Simulation summary

crystal; space group; case; functional; remark; result
amorphous In-Ga-Zn oxide (In:Ga:Zn = 2:2:1); -; O atom (bonded to 1 In and 2 Ga at 1.88 to 2.14 Å), defect-free, quenched sample 6; LAK on r2SCAN geometries; "such values missed their lab check; a learned potential made the glass"; ¹⁷O QCC (C_Q) 5.83 MHz
pristine (100) surface of TiN; -; inhibitor layer of aniline (bound by aniline → C6H6N* + ½ H2), 1.78 nm² periodic slab model; r2SCAN+rVV10; "this method missed its lab check on layers' densities and losses; its electronic state is in doubt"; "reaction energy per added molecule from 3.4 to 3.9 per nm² -0.96 eV; reaction energy per added molecule from 3.9 to 4.5 per nm² -0.97 eV; reaction energy per added molecule from 4.5 to 5 per nm² -0.23 eV"
SiH2Cl_ad → SiH2_ad + Cl_ad on IrSi (011) (Si-terminated, axes b < a < c); -; -; harmonic transition-state theory on optB88-vdW//rev-vdW-DF2; the same calculation in rev-vdW-DF2 missed its lab check on barriers; "log10 of the rate constant of the forward reaction in s⁻¹ at 200 °C 11.6; log10 of the rate constant of the forward reaction in s⁻¹ at 300 °C 11.8; log10 of the rate constant of the forward reaction in s⁻¹ at 400 °C 12.0; log10 of the reverse reaction rate per site in s⁻¹ at unit coverages and 300 °C 8.8"
the Σ35 (513)[11-2] symmetric tilt grain boundary in fcc Ir; -; -; RPBE; not checked against measurements; W_sep 3.95 J/m2
amorphous Si3N4 with 4.3 NH2 and 4.3 NH per nm²; -; "reaction [C8H17O3P]H* + MoCl5 → [C8H17O3P]MoCl4* + HCl at a full inhibitor layer of octylphosphonic acid (bound by OctPO3H2 + NH2* → PC8H18O3* + NH3; 4.3 per nm²), less one molecule per cell,, 1.16 nm² cell"; optB88-vdW//r2SCAN+rVV10; "not checked against measurements; an unconfirmed saddle; its edge-sharing tetrahedra may be unusually reactive; one patch of a glass that a learned potential made; the reference layer relaxed to a lower form; the slab has a lower form"; "transition-state energy referenced to the reactants at infinite separation 0.35 eV; ΔE‡ (from the adsorbed state) 1.06 eV"
reaction Ta(CH3NCH2)(N(CH3)2)4* → Ta(N(CH3)2)4* + CH3NCH2* on Si-terminated TaSi2(10-12); -; -; harmonic transition-state theory on rev-vdW-DF2; "this method missed its lab check on barriers; an earlier saddle may be higher"; "log10 of the rate constant of the forward reaction in s⁻¹ at 200 °C 1.6; log10 of the rate constant of the forward reaction in s⁻¹ at 300 °C 3.5; log10 of the rate constant of the forward reaction in s⁻¹ at 400 °C 4.8; log10 of the reverse reaction rate per site in s⁻¹ at unit coverages and 300 °C -8.0"
rock-salt TaC(001) / bcc Mo(110) junction; -; written bottom/top, 5:7 surface unit cells matched, mismatch strain up to 0.6%, each crystal twisted by 9° from the previous one (close-packed rows); DFT-r2SCAN; an idealized interface; "net Bader charge per unit area on the bottom TaC layer -2.0 e/nm²; upper molybdenum net Bader charge per unit area 2.0 e/nm²"
amorphous In-Zn-O with In:Zn = 1:1; -; "Zn atom (bonded to 4 O; 3.04 Å from the defect) at interstitial H (charge -1; as a hydroxyl; nearest metals In at 2.3 Å, In at 2.7 Å, Zn at 2.8 Å, In at 2.8 Å and Zn at 3.0 Å)"; LAK on r2SCAN geometries; "such values missed their lab check; a learned potential made the glass; it may ionize in a larger cell; metals trap two of the electrons, and in HSE06 such forms are almost never as stable as charge +1; includes a lasting rearrangement of the glass"; ⁶⁷Zn NQCC (C_Q) 23.5 MHz
Cd-doped wurtzite ZnO with Cd on 16.7% of cation sites; -; zero pressure, one Zn40Cd8O48 SQS; r2SCAN+rVV10; not checked against measurements; piezoelectric coupling coefficient kt^2 10.0 %
amorphous SiO2 surface with an OH density of 4.1 nm⁻²; -; "reaction O-H* + MoCl5 → O-MoCl4* + HCl at a full inhibitor layer of phenylphosphonic acid (bound by PhPO3H2 + OH* → PC6H6O3* + H2O; 3.4 per nm²), 1.45 nm² periodic slab model"; rev-vdW-DF2//r2SCAN+rVV10; "not checked against measurements; from a constrained structure, not a true saddle; one patch of a glass that a learned potential made; the slab has a lower form"; "transition-state energy referenced to the reactants at infinite separation 3.93 eV; ΔE‡ (from the adsorbed state) 4.47 eV; transition-state energy difference between the inhibited and uninhibited surfaces (inhibited − uninhibited, each at its best site) 4.24 eV"
the reaction SiHF3* → SiF3* + H* on Mo(321); -; -; RPBE//rev-vdW-DF2; "the path may rise further; it probably has a faster way to split; only an estimate, as no saddle converged"; apparent activation energy relative to the gas-phase reactant 0.54 eV
hexagonal AlN; P63mc; Frank–Shockley partial, b = 1/6⟨2-203⟩, line direction ⟨11-20⟩, stacking fault on (0001), lowest-energy core structure found, dislocation dipole array with core separation 16 Å; DFT-r2SCAN; not checked against measurements; "θ_min at the N core 80 °; widest bond angle at the nitrogen core 177 °; (ΔV/V_bulk)_min of the atomic Voronoi cells at the N core -12.9 %; most positive relative deviation of an atom's Voronoi cell volume from its bulk value at the N core 17.5 %"
gaseous TaCl; -; -; ωB97M-V//PBE0-D3(BJ); "spin-orbit coupling is treated only roughly; a ground state's spin is unsure; the program warned about an electronic state"; "energy of the quintet relative to the triplet 23.8 kJ/mol; relative energy of the broken-symmetry singlet (triplet = 0) 32.2 kJ mol⁻¹"
hydrolysis of the Si-Si bond in SiH2(OH)-SiF3 (a cluster model of silicon) in aqueous solution; -; model with 3 extra explicit waters, reacting associatively in pure water; r2SCAN-D4/SMD//B3LYP-D4; "this method missed its lab check; the change with temperature is unreliable"; "log₁₀(k_TST/s⁻¹) per bond (pure H₂O, 80 °C) 3.4; log₁₀(k_TST/s⁻¹) per bond (pure H₂O, 160 °C) 3.7"
Rh(CH2CHCH2)2(CH2CHCH)* dissociation into Rh(CH2CHCH2)2* and CH2CHCH* on Rh(111); -; -; r2SCAN+rVV10//rev-vdW-DF2; "the same calculation in rev-vdW-DF2 missed its lab check; the saddle has no imaginary mode on a rigid slab; the slab's lower magnetic state isn't used"; Ea from the adsorbed reactant 0.15 eV
coherently strained AlAs on GaAs(001); -; mean line of the regular Al atoms inside the AlAs in a stack; r2SCAN ΔSCF on HSE06 geometries; one small model of the interface; Al 2p binding energy relative to the GaAs VBM, calibrated to one measured peak 73.50 eV
gas-phase dissociative electron attachment e⁻ + Sn(NEtMe) → Sn + NEtMe⁻; -; -; r2SCAN-D4//ωB97X-D3(BJ); "not checked against measurements; an atom's spin-orbit lowering may be too small"; thermodynamic energy threshold E_thr at 0 K 1.90 eV
a free-standing (001) film of 6 cation layers cut from antipolar orthorhombic (Pbca) HfO2; -; indexed on a 10.0 × 5.2 × 5.0 Å cell, bare; one-shot HSE06 on r2SCAN+rVV10 orbitals and geometries; not checked against measurements; "surface energy per unit area (mean of both faces) 1.75 J/m2; ΔE_tot w.r.t. the bulk P21/c phase 531.5 meV per cation; energy of the parent bulk crystal relative to the bulk monoclinic (P21/c) phase 56.9 meV per cation"
reaction TaCp(CO)4* → TaCp(CO)3* + CO* on Al-terminated Al3Ta(110); -; -; r2SCAN+rVV10//rev-vdW-DF2; the same calculation in rev-vdW-DF2 missed its lab check; "Ea from the adsorbed reactant 0.28 eV; apparent activation energy relative to the gas-phase reactant -0.65 eV"
polar orthorhombic (Pca21) Hf0.5Zr0.5O2 with Gd on 6.25% of the cation sites and compensating vacancies on 1.56% of the O sites; -; stress-free, one quasi-random Hf15Zr15Gd2O63 cell; r2SCAN+rVV10; -; "mean strain-clamped static permittivity, electronic plus ionic 23.1; static relative permittivity εr along the long axis a at constant strain 20.0; static dielectric constant along b at fixed strain 24.3; ε33^S (static, polar axis c) 24.9"
dissociative electron ionisation of an isolated NiBr(NH2) molecule giving neutral Ni(NH2), Br⁺ and 2 outgoing electrons; -; -; r2SCAN-D4//ωB97X-D3(BJ); not checked against measurements; thermodynamic energy threshold E_thr at 0 K 15.71 eV
m-ZrO2 (space group P21/c) with substitutional Gd at 6.25% and Ce at 3.12% of cation sites plus charge-compensating vacancies at 1.56% of O sites; -; zero pressure, one Zr29Gd2CeO63 SQS; DFT-r2SCAN; not checked against measurements; "shortest pseudocubic lattice parameter 5.185 angstrom; second-longest pseudocubic lattice parameter 5.251 angstrom; longest edge of the pseudocubic cell 5.348 angstrom"
CrB-type ZrAl; Cmcm; (010) top surface, current along [100], single crystal with fully diffuse surfaces; r2SCAN + a Boltzmann size-effect model; "not checked against measurements; its bulk resistivity comes from a calculation that missed its lab check"; "ρ(295 K) of a square wire, w = h = 5 nm 25.9 micro-ohm cm; ρ(295 K) of a square wire, w = h = 10 nm 21.4 micro-ohm cm; ρ(295 K) of a square wire, w = h = 20 nm 19.2 micro-ohm cm"
gas-phase dissociative electron attachment e⁻ + GaH2(NHtBu) → GaH2⁻ + NHtBu; -; -; ωB97M-V//ωB97X-D3(BJ); not checked against measurements; thermodynamic energy threshold E_thr at 0 K 2.52 eV
CuO(Me-amd)* → Cu(Me-amd)* + O* on Cu(111); -; Me-amd: N,N'-dimethylacetamidinate; rev-vdW-DF2; this method puts whole depositions too far uphill; reaction energy relative to isolated adsorbed species, without coadsorbate interactions 0.56 eV
bcc W(110) with a thin Al2O3 capping layer made by melt-quenching; -; 48 atoms/nm² layer, averaged over 2 samples, 114 Å² surface cell; DFT-r2SCAN; "not checked against measurements; a learned potential made the layer"; "k∥-conserving fraction of electron reflection 0.48; fraction of electrons reflected into a different band 0.31"
low-density a-InGaZnO4 (ρ = 4.75 g/cm³); -; "Ga atom (bonded to 4 O; 3.82 Å from the defect) at interstitial H (charge -1; as a hydroxyl; nearest metals Zn at 2.5 Å, In at 2.6 Å, Zn at 2.6 Å, In at 3.0 Å and Zn at 3.0 Å)"; LAK on r2SCAN geometries; "such values missed their lab check; a learned potential made the glass; it may ionize in a larger cell; metals trap two of the electrons, and in HSE06 such forms are almost never as stable as charge +1; the sign means little, as η is near 1"; NQCC C_Q for Ga-71 8.7 MHz
borophosphosilicate glass with three B and two P to 14 Si (modelled as Si28B6P4O75); -; one H2 molecule, at one cell's bottleneck, in a ring of 4 Si, 1 B, 2 P and 7 O atoms, centred 1.96 Å from the nearest atom of the undisturbed glass, closest contact H to O 2.35 Å, at the transition state; r2SCAN+rVV10; the glass is a bond-switching model; "highest harmonic vibrational wavenumber of the guest in the rigid glass 4480 cm^-1; 2nd largest harmonic wavenumber of the guest species with the host immobilized 670 cm^-1; 3rd highest harmonic normal-mode frequency of the gas species with the glass network fixed 550 cm^-1; guest harm. vib. freq. (4th highest, glass fixed) 430 cm^-1; guest harm. vib. freq. (5th highest, glass fixed) 350 cm^-1"
trifluoroacetylacetone (enol) adsorbed on Si0.5Ge0.5(100)-(2×1), with one H on each dimer atom; -; coverage 0.82 per nm², reacted: C5H6O2F3 (with H from the surface, on Si); HSE06-D3//r2SCAN+rVV10; "not checked against measurements; one random arrangement of the alloy; other products may be lower"; adsorption energy of the reacted state relative to the gas-phase molecule (negative if exothermic) -1.35 eV
pristine C54-TiSi2(001); -; reaction MoCp2H2 → MoH(C5H5)2* + H* (MoCp2H2 = bis(cyclopentadienyl)dihydridomolybdenum), surface cell area 1.57 nm², p = 10 Pa; transition-state theory on r2SCAN+rVV10; "this method missed its lab check on sticking probabilities; a higher saddle may lie on the way; the slab has a lower form"; log10 of the reactive sticking coefficient at 250 °C 0.0
glassy As2Se3; -; reaction As-Se + H2O → As-OH + H-Se of one molecule with one As-Se bond, at one 2.4 Å bond picked as typical, with the attacked As bonded to 3 Se, and the leaving Se to 1 Se and 1 As at an angle of 97° to the bond, in the product; r2SCAN+rVV10; a learned potential made the glass; "net charge on the attacked As by Bader partitioning 0.94 e; atoms-in-molecules (AIM) net charge of the leaving selenium 0.06 e; Bader charge of the molecule-derived O -1.18 e; net atomic charge of the transferred H from Bader analysis -0.02 e"
wurtzite-type Al0.75Sc0.25N with calcium substituted on 4.17% and silicon on 4.17% of the cation sites; -; zero pressure, one Al32Sc12Si2Ca2N48 SQS; r2SCAN+rVV10; -; "average Born effective charge of Ca perpendicular to the c axis 2.17 e; average cc component of the Born effective charge tensor of Ca 2.12 e; average Born effective charge of N perpendicular to the c axis -2.72 e; average cc component of the Born effective charge tensor of N -2.86 e"